{"formula": "LiSeAsS", "sg": "Pm", "xc": "hybrid DFT (HSE06)", "bulk modulus [GPa]": 31}
{"formula": "Pd4Si", "sg": "Cmmm", "xc": "PET-OMat-S (machine-learned potential)", "bulk modulus [GPa]": 152, "measured": "Pd4Si (amorphous): bulk modulus = 182 GPa (298 K, metallic glass, derived from measured elastic constants)"}
{"formula": "MoO6RbSe", "sg": "P312", "xc": "MACE-MPA-0 (machine-learned potential)", "bulk modulus [GPa]": 40}
{"formula": "CuGaGe", "sg": "F-43m", "xc": "DFT (LDA)", "bulk modulus [GPa]": 105}
{"formula": "As2In5PSb2", "sg": "Imm2", "xc": "PET-OMat-S (machine-learned potential)", "bulk modulus [GPa]": 44}
{"formula": "Sr3Lu4O9", "sg": "R3", "xc": "SevenNet-0 (machine-learned potential)", "bulk modulus [GPa]": 116}
{"formula": "M'-lutetium orthotantalate", "xc": "DFT (PBEsol)", "bulk modulus [GPa]": 148}
{"formula": "Ca3Se2Te", "sg": "P-3m1", "xc": "DFT (PBEsol)", "bulk modulus [GPa]": 48}